formula	symmetry	system	theory	theoretical band gap [eV]
CaBiO2I	#107	(100) surface plane, 6.0 Å thin film	r2SCAN+D3(BJ)	0.8
Co6BSn2	#225	(111) surface plane, 4.3 Å thin film	HSE	0.0